formula; symmetry; case; method; result
Ag3PS4 (silver thiophosphate); Pmn2_1, no. 31; -; r²SCAN with the gap of HSE06, with independent particles; "maximum principal long-wavelength index of refraction 2.51; Wemple–DiDomenico oscillator energy 5.9 eV"
TaAl2O4N; Pnma, no. 62; -; r2SCAN meta-GGA; formation energy -2.79 eV atom⁻¹
ScSbO4; P2/c, no. 13; -; r2SCAN meta-GGA; "orientationally averaged coefficient of linear thermal expansion αL at room temperature from fully quasiharmonic r²SCAN calculations 4.5 ppm/°C; proportion of the positive part of the thermal expansion coefficient α at room temperature cancelled by phonons with Grüneisen parameter γ < 0, from the r2SCAN functional 4 %; ratio of lattice thermal conductivity to coefficient of linear thermal expansion at room temperature (r2SCAN) 3.54 MW/m"
VTiO4; I4_1md, no. 109; -; HSE06, on the structure from r²SCAN+U, of the electrons alone, at long wavelengths; "birefringence magnitude 0.033; index of refraction (n) 2.616"
Ra3AlN3; P63/m; -; r2SCAN meta-GGA; "calculated density 6.75 g cm⁻³; energy relative to competing phases 64 meV per atom; cohesive energy per atom 3.88 eV atom⁻¹"
Al20Si4P15; Pmma, no. 51; -; r2SCAN meta-GGA; "solar absorptivity of a planar surface 68 %; T_vis (daylight, 200 nm thick film) 1 %; R(555 nm) 33 %; reflectance difference between polarizations at 555 nm 11 points"
Rb2YScS4; R-3m; -; r²SCAN with the gap of HSE06, with independent particles; "extinction coefficient k of the film at 193 nm 0.99; film n at 193 nm 2.10"
NbBSe; P-3m1, no. 164; spin-orbit: if heavy; r2SCAN meta-GGA; "ρph(300 K) along the best-conducting direction (r2SCAN, SOC-corrected where applicable) 32.73 micro-ohm cm; ρ_max/ρ_min over directions (r2SCAN, SOC-corrected where applicable) 45.54; phonon-limited electrical resistivity at 77 K from the Ziman formula 4.47 micro-ohm cm; relative increase in electron-phonon resistivity with temperature at room temperature in r²SCAN (spin-orbit correction included, if any) 0.422 % per K; r2SCAN Drude scattering time τ of electrons at room temperature, including any SOC correction 14.3 fs; plasma frequency (r2SCAN, with any SOC correction) 2.66 eV"
Ti3N2Se; P6_3/mmc, no. 194; -; r2SCAN meta-GGA; "shear modulus of elasticity 116 GPa; modulus of elasticity 292 GPa"
Y3Pd7Au2; Cmmm; -; r²SCAN+rVV10; "calculated density 11.25 g cm⁻³; energy relative to competing phases 15 meV per atom; cohesive energy per atom 5.20 eV atom⁻¹; density of states at the Fermi energy 0.13 per eV per atom"
Mg2TaN2; P-3m1; -; r²SCAN+rVV10; formation energy -0.96 eV atom⁻¹
NaBiTe2; Fd-3m; -; r2SCAN meta-GGA; "shear modulus of elasticity 19 GPa; modulus of elasticity 47 GPa"
OsV2N6H6; P63/mcm; -; r²SCAN+rVV10; volume 7.5 Å^3/atom
Ca11Si2N10; Cm, no. 8; non-spin-polarized; r2SCAN meta-GGA; formation energy -1.08 eV atom⁻¹
KTiTaO5; Pnma; -; r2SCAN meta-GGA; "shear modulus of elasticity 41 GPa; modulus of elasticity 105 GPa"
CrMg3Li6Ge2O12; P1, no. 1; -; HSE06, on the structure from r²SCAN+U; electronic part of the relative permittivity (εel) 2.85
PdNa2C4; C2/m, no. 12; -; HSE06 hybrid DFT; magnetic moment 0.00 μ_B/atom
CdZnTe2; I-42d; -; a fit to the RPA's screening (on r²SCAN's bands); inverse screening length 1.15 Å⁻¹
PdFeNaO4; P2/m, no. 10; -; r²SCAN+U; magnetic moment 0.00 μ_B/atom
VCrGaO4Cl; C2/m, no. 12; -; r²SCAN+U; "calculated density 4.61 g cm⁻³; energy relative to competing phases 127 meV per atom"
GaInCu2O4; P-3m1, no. 164; -; HSE06 hybrid DFT; computed Eg 1.88 eV
Pd2GeP2Se; P-1, no. 2; -; HSE06 hybrid DFT; computed Eg 0.37 eV
Si2P2O; P-3m1, no. 164; -; r²SCAN+rVV10; magnetic moment 0.00 μ_B/atom
(0001)-oriented Pt3Zr surface; R-3m, no. 166; -; r²SCAN+rVV10; surface energy per unit area 2.19 J m⁻²
TiGeVO6; P4_2nm, no. 102; -; r²SCAN+U; "shear modulus of elasticity 129 GPa; modulus of elasticity 327 GPa"
In15AlO24; Aea2; -; HSE06 hybrid DFT; computed direct band gap 2.34 eV
CuBe2BSe4; I-42m; -; r2SCAN meta-GGA; volume 17.0 Å^3/atom
Ag2Cr3Hf4Si3O24; C2; -; r2SCAN meta-GGA; formation energy -2.59 eV atom⁻¹
Zr2MgH6; R-3m, no. 166; spin-orbit: if heavy; r2SCAN meta-GGA; electrical resistivity of a square nanowire 8 nm wide at room temperature (r2SCAN, with any SOC correction) 20.6 micro-ohm cm
MgGeO3 (magnesium metagermanate); R-3, no. 148; temperature: 300; Boltzmann equation in PET-MAD, on a structure that the potential relaxed and DFT didn't; "average κL at room temperature (MLIP, BTE) 15.81 W m⁻¹ K⁻¹; largest principal value of the lattice thermal conductivity tensor at room temperature (machine learning interatomic potential, phonon BTE) 16.82 W m⁻¹ K⁻¹; MLIP-BTE phonon thermal conductivity at room temperature, minimised over all directions 13.79 W m⁻¹ K⁻¹; lattice thermal conductivity anisotropy ratio κ_max/κ_min at room temperature (BTE, machine-learned potential) 1.22; MLIP-BTE average κ_lat at room temperature with no isotope scattering 16.26 W m⁻¹ K⁻¹; phonon ⟨Γ/ω⟩ at room temperature (MLIP, BTE) 1.17 %"
(331)-oriented C15 Co2Hf surface; Fd-3m, no. 227; -; r2SCAN meta-GGA; surface energy per unit area 2.57 J m⁻²
W2ScC3; P6_3/mmc, no. 194; -; r2SCAN meta-GGA; volume 10.8 Å^3/atom